Calculated properties

When ZnSe (F-43m) at 6.25% Al occupancy of the Zn site (1.4×10²¹ Al atoms per cm³) (periodic dopants in the neutral charge state, lattice vectors of the r2SCAN-relaxed undoped host, spin-orbit effects omitted) is calculated with TASK on r²SCAN geometries (remark: the same calculation in HSE06 missed its lab check), the calculated carrier-induced bandgap shift at matched electron density (undoped host, uniform neutralising background) is -0.075 eV.

We ran LDA + Kubo-Greenwood on PBEsol geometries on random substitution of zirconium by chlorine in Al3Zr (I4/mmm) (Strukturbericht D023, 5.8 defects/100 lattice sites = 23% of Zr sites, directional average without thermal displacements) (remark: many defects may have changed form on relaxing) and found that its residual resistivity ρ0 is 180 micro-ohm cm and its residual electrical resistivity normalized by defect concentration is 31 μΩ cm per % of sites.

When (CH3)2NNH2(ads) → N(CH3)2(ads) + NH2(ads) on Cl-covered Ir(111), initial Cl coverage 7.8 atoms nm⁻² (in-plane cell area 1.03 nm²) is calculated with harmonic transition-state theory on r²SCAN+rVV10//rev-vdW-DF2 (remark: the same calculation in rev-vdW-DF2 missed its lab check on clean surfaces' barriers; the barrier may be too high, as the path starts above the reactants' lowest state; the saddle has no imaginary mode on a rigid slab; the layer rearranges into a higher form than its reference, and a lower one may exist; the search may have missed a lower arrangement of the layer; may be too fast, as any rise to the separated fragments isn't counted), the log10 of the rate constant of the forward reaction in s⁻¹ at 200 °C is -3.6, the log10 of the rate constant of the forward reaction in s⁻¹ at 300 °C is -0.6 and the log10 of the rate constant of the forward reaction in s⁻¹ at 400 °C is 1.6.

When a Si atom (bonded to 3 C and Cl) of intact adsorbed SiMe3Cl on bare Pt(111) (coverage 0.94 per nm²) is calculated with PBEsol ΔSCF on r²SCAN+rVV10 geometries (remark: its lab check passed, but had no case like this; at best metastable, as a reacted form is lower), the Si 2p3/2 core-level binding energy (CLBE, Fermi-level reference, aligned to one measured peak) is 100.57 eV.

We ran r2SCAN on Hf-doped Σ9 (221)[1-10] symmetric tilt grain boundary of fcc Cu (solute coverage of one atom per 0.77 nm²) (remark: not checked against measurements) and found that its segregation energy to the free surface, referenced to a substitutional solute in bulk Cu, most favourable site on either fracture surface (negative favours segregation) is -0.37 eV.

When an aluminum dopant on a hafnium site complexed with an aluminum dopant on a hafnium site (Al_{Hf}–Al_{Hf}) in ordered Hf0.5Zr0.5O2 (Pc) (polar orthorhombic phase, Hf and Zr in alternate (001) planes, charge -1, spin 1/2, about C1 symmetry, nucleus: Al with 5 O at 1.86 to 2.21 Å, part of the defect, 2.75 Å from the atom with the most spin) is calculated with r²SCAN on HSE06 geometries (remark: this charge is never the stable one; the isotropic part lacks core polarization), the isotropic component of the aluminum-27 hyperfine interaction is -4.40 MHz and the b(²⁷Al) = (A∥ − A_iso)/2 is 0.53 MHz.

We ran HISS on a fluorine dopant on a carbon site complexed with the carbon vacancy (F_{C}–V_{C}) in 4H-CSi (both on k sites of C, spin moment 0 μB in charge state +1 and 1 μB in charge state 0, metastable in charge state +1) and found that its generalized coordinate change ΔQ, charge states +1/0 is 3.51 amu^½ Å and its maximum ionic displacement between the +1 and 0 charge states is 0.70 Å.

When an F atom (bonded to Hf; one of 2 alike) of intact adsorbed HfF4 on amorphous Si2N2O slab with 1.7 NH2/nm², 3.4 OH/nm² and 3.4 NH/nm² on its surface (surface coverage 0.85 nm⁻²) is calculated with r²SCAN ΔSCF on r²SCAN+rVV10 geometries (remark: its lab check passed, but had no case like this; one small patch, and a learned potential made the glass; the surface is metastable, as it has a lower form), the F 1s core ionization energy (relative to the vacuum level of the surface with no adsorbate, calibrated using one experimental peak) is 689.51 eV.

When Ge–Si bond oxidation in Ge(OH)F2-SiH3 (SiGe cluster model) by aqueous H2O2 (3 extra explicit H2O, [etchant] = 1 M, multistep oxidation, not the lowest path found) is calculated with LC-ωPBE-D3(BJ)/SMD//B3LYP-D4 (remark: this method missed its lab check; rough, as a constrained structure stands in for a saddle; ωB97M-V's barriers for Ge and SiGe are far above those from measured etch rates), the Δ‡G at 25 °C (greatest increase from the reactants or any preceding local minimum) is 103.1 kJ mol⁻¹.

We ran PBE0-D3(BJ)/SMD//B3LYP-D4 on the aqueous oxidation of the Si-Si bond of Si(NH2)3-SiH3 (a cluster model of silicon-rich nitride) by H2O2 (3 further explicit waters, etchant at 1 mol/L, multistep oxidation) (remark: this method missed its lab check) and found that its Δ‡G at 25 °C (greatest increase from the reactants or any preceding local minimum) is 46.9 kJ mol⁻¹ and its log10 of the reaction rate per bond in 1/s from the Eyring equation at 25 °C with 1 M etchant is 4.6.

When Sn on Si's site next to Sn on Si's site in α-quartz SiO2 (P3221) (charge -1, spin 1/2, about C1 symmetry) is calculated with DD-PBE0 on HSE06 geometries (remark: a lower, rearranged state exists), the total oxygen spin population is 0.61 electrons, the total silicon spin population is 0.01 electrons and the total tin spin population is 0.38 electrons.

We ran optB88-vdW//rev-vdW-DF2 on Ru(dmpd)2 adsorbed on Ru(0001) (dmpd: 2,4-dimethylpentadienyl) (remark: the same calculation in rev-vdW-DF2 missed its lab check on binding energies) and found that its harmonic Gibbs free energy of adsorption at 10 Pa and 200 °C is -0.18 eV, its harmonic Gibbs free energy of adsorption at 10 Pa and 300 °C is 0.10 eV and its harmonic Gibbs free energy of adsorption at 10 Pa and 400 °C is 0.38 eV.